Calculations on Zr₃Rh₂AuAl₃ in P6̄2m with r²SCAN yield a states at the Fermi level per eV per atom of its element (Zr 4d) of 0.29, a states at the Fermi level per eV per atom of its element (Rh 4d) of 0.24, a states at the Fermi level per eV per atom of its element (Au 5d) of 0.034 and a states at the Fermi level per eV per atom of its element (Al 3p) of 0.13.